HSE06 on r2SCAN geometries gives an O atom (bonded to 2 In, 1 Ga and 1 Zn at 1.84 to 2.19 Å) in amorphous multicomponent oxide with In, Ga and Zn cations in a mole ratio of 4:1:1 (quenched structure 5, no defects) (remark: such values missed their lab check; a learned potential made the glass; the sign means little, as η is near 1) a ¹⁷O quadrupolar coupling constant C_Q of -2.57 MHz.
r2SCAN meta-GGA predicts that an O atom (bonded to 3 Ga; 2.35 Å from the defect) at an O vacancy (charge +2; the missing O was bonded to 2 Ga and 1 Zn; nearest metals Ga at 2.0 Å, Zn at 2.1 Å, Zn at 2.7 Å, Ga at 3.2 Å and Ga at 3.2 Å) in amorphous multicomponent oxide with In, Ga and Zn cations in a mole ratio of 2:3:1 (remark: such values missed their lab check; a learned potential made the glass; includes a lasting rearrangement of the glass) has a ¹⁷O quadrupolar coupling constant C_Q of 6.20 MHz and a quadrupole asymmetry parameter η of 0.24.
r2SCAN meta-GGA gives an O atom (bonded to 1 Ga and 3 Zn; 3.72 Å from the defect) at interstitial H (charge +1; as a hydroxyl; nearest metals Ga at 2.4 Å, Ga at 2.4 Å, Ga at 2.6 Å, Ga at 2.9 Å and Ga at 2.9 Å) in Ga-Zn-O in the amorphous phase (Ga:Zn at. ratio 2:1) (remark: such values missed their lab check; a learned potential made the glass; includes a lasting rearrangement of the glass) a ¹⁷O quadrupolar coupling constant C_Q of -1.73 MHz and a quadrupole asymmetry parameter η of 0.40.
LAK on r2SCAN geometries predicts that an O atom (bonded to 1 Ga and 2 Zn; 2.80 Å from the defect) at an O vacancy holding two H (charge +2; as one H on metal and a hydroxyl; the missing O was bonded to 2 Ga and 1 Zn; nearest metals Ga at 1.8 Å, Zn at 2.2 Å, Ga at 2.9 Å, Zn at 3.1 Å and Ga at 3.2 Å) in Ga-Zn-O in the amorphous phase (Ga:Zn at. ratio 1:1) (remark: such values missed their lab check; a learned potential made the glass) has a ¹⁷O quadrupolar coupling constant C_Q of 4.42 MHz.